- MoO(CH₃)* → MoO* + CH₃* on Mo(110): harmonic transition-state theory on RPBE//rev-vdW-DF2 log10(k_f/s⁻¹) at 200 °C 7.8, log10(k_f/s⁻¹) at 300 °C 8.6, log10(k_f/s⁻¹) at 400 °C 9.2, log10 of the reverse reaction rate per site in s⁻¹ at unit coverages and 300 °C 10.0
- the reaction RuO(dmbd)* → RuO* + dmbd* on Ru(10-11), dmbd: 2,3-dimethylbutadiene: harmonic transition-state theory on RPBE//rev-vdW-DF2 (remark: the barrier may be far too high, as the path may not begin at the reactant's lowest pose; an earlier saddle may be higher; only an estimate, as no saddle converged) log10(k_f/s⁻¹) at 200 °C -3.9, log10(k_f/s⁻¹) at 300 °C -0.9, log10(k_f/s⁻¹) at 400 °C 1.1, log10 of the reverse reaction rate per site in s⁻¹ at unit coverages and 300 °C -1.8